At the DFT (PBEsol) level, PbSrFeBiO₆ (F4̄3m, No. 216) (remark: not the ground state) shows an E_form of -1.52 eV atom⁻¹.